Simulation summary

compound, case, theory, remark, log10 of the rate constant of the reaction from the adsorbed state in s⁻¹ (250 °C)
amorphous SiO₂ with 4.1 OH/nm², "reaction O-[C3H9Si]* + HfCp2Me2 → O-Hf(C5H5)2Me* + [C3H9Si]Me (HfCp2Me2 = bis(cyclopentadienyl)dimethylhafnium) at a full inhibitor layer of (dimethylamino)trimethylsilane (bound by SiMe3(NMe2) + H* → SiC3H9* + C2H7N; 2.8 per nm²), 1.45 nm² cell, gas at 10 Pa", transition-state theory on optB88-vdW//r2SCAN+rVV10, "not checked against measurements; a higher saddle may lie on the way; from a constrained structure, not a true saddle; one patch of a glass that a learned potential made; the slab has a lower form; with estimated vibrations", -16.6